Calculated properties

MgSiN₂ (space group Cm, no. 8) | vdW-DF2 | formation enthalpy -1.11 eV/atom
BeLi₂SiTe₄ (space group I4̄, no. 82) | r²SCAN | formation enthalpy -0.61 eV/atom
SrCd₂As₂ (space group R3̄m, no. 166) | GGA-PBEsol | formation enthalpy -0.43 eV/atom
Ni₄CuAgAl₂ (space group Cmmm, no. 65) | GGA-PBEsol | formation enthalpy -0.30 eV/atom